MACE-MPA-0+D3(BJ) (machine-learned potential) predicts that MgHgS2 [C2/c] has an energy of formation of -0.86 eV per atom. DFT (r2SCAN) gives RuIn2 [P4/mmm] an energy of formation of -0.17 eV per atom. DFT (r2SCAN) predicts that Re2SSeTe2 [R3m] (remark: doubtful: it includes the strain energy of another functional's geometry) has an energy of formation of -0.01 eV per atom. RPA@r2SCAN gives Ni2AgCu2In [P3m1] (remark: doubtful: it includes the strain energy of another functional's geometry) an energy of formation of 0.04 eV per atom. DFT (LDA) predicts that SnZnSSe [P6_3mc] (remark: doubtful: it includes the strain energy of another functional's geometry) has an energy of formation of -0.41 eV per atom. hybrid DFT (HSE06) gives Pb5GeSe3S3 [P4/mmm] an energy of formation of -0.47 eV per atom. hybrid DFT (HSE06) predicts that Ru3Ni [P4/mmm] (remark: doubtful: it includes the strain energy of another functional's geometry) has an energy of formation of 0.25 eV per atom. DFT (PBEsol) predicts that Y6IrTeSe [P-62c] has an energy of formation of -0.92 eV per atom. WC gives Cd3Zn3SSe5 [P3m1] (remark: doubtful: it includes the strain energy of another functional's geometry) an energy of formation of -0.58 eV per atom. DFT (r2SCAN) predicts that ScNi6Bi [P4/mmm] has an energy of formation of -0.09 eV per atom. MS2 predicts that Ca2LuAgTe4 [P2/m] (remark: doubtful: it includes the strain energy of another functional's geometry) has an energy of formation of -1.21 eV per atom. hybrid DFT (HSE06) predicts that Pb3S2Te [P-3m1] (P3m1 chemical order, 33% hetero-pairs) has an energy of formation of -0.50 eV per atom. DFT (r2SCAN) predicts that AuZnInSe3 [Cc] (P1 chemical order, 71% hetero-pairs) (remark: doubtful: it includes the strain energy of another functional's geometry) has an energy of formation of -0.52 eV per atom. DFT (r2SCAN) predicts that ZnCd7SeTe7 [Pmm2] has an energy of formation of -0.57 eV per atom. DFT (LDA) predicts that a 2D form of GeBiSbTe4 (remark: doubtful: it includes the strain energy of another functional's geometry) has an energy of formation of -0.07 eV per atom. hybrid DFT (HSE06) predicts that Mg5Hg2Se3Te4 [R3m] has an energy of formation of -0.93 eV per atom. SCAN predicts that ScIr2Hf [Fm-3m] has an energy of formation of -1.14 eV per atom. DFT (PBEsol) predicts that ScCoC2 [Amm2] has an energy of formation of -0.41 eV per atom. optPBE-vdW gives YPS [Fd-3m] (remark: doubtful: it includes the strain energy of another functional's geometry) an energy of formation of -3.30 eV per atom. DFT (PBEsol) predicts that Y6Ga2N [Fm-3m] has an energy of formation of -0.68 eV per atom. MS1 gives HfZr2S3Se3 [R3] (remark: doubtful: it includes the strain energy of another functional's geometry) an energy of formation of -1.52 eV per atom. MS-B86bl predicts that Sc3RuRh2Ga3 [P-62m] (remark: doubtful: it includes the strain energy of another functional's geometry) has an energy of formation of -0.79 eV per atom. PET-MAD-S 1.6 (machine-learned potential) predicts that MgCdSe2 [P3m1] has an energy of formation of -1.12 eV per atom. BEEF-vdW gives Nb2Ir5Mn [Amm2] (remark: doubtful: it includes the strain energy of another functional's geometry) an energy of formation of -0.53 eV per atom. DFT (PBEsol) gives CsNbS3 [Amm2] an energy of formation of -1.04 eV per atom. r2SCAN+D3(BJ) gives TiPt3S8 [P-3m1] an energy of formation of -0.77 eV per atom. DFT (r2SCAN) gives Ba5YC6 [C2/m] (remark: doubtful: it includes the strain energy of another functional's geometry) an energy of formation of 1.11 eV per atom. DFT (LDA) predicts that TaNb3P8 [P1] (remark: doubtful: it includes the strain energy of another functional's geometry) has an energy of formation of -0.78 eV per atom. r2SCAN-L predicts that Pd7PbSb2 [Fmmm] has an energy of formation of -0.33 eV per atom. DFT (r2SCAN) predicts that TlVF6 [R-3] has an energy of formation of -2.77 eV per atom. DFT (PBEsol) gives Mg5Y [P6/mmm] an energy of formation of 0.02 eV per atom. PET-OMAD-S (machine-learned potential) gives Mg3Zr2TaZn3Sn3 [P-1] (P-1 chemical order, 56% hetero-pairs) an energy of formation of -0.21 eV per atom.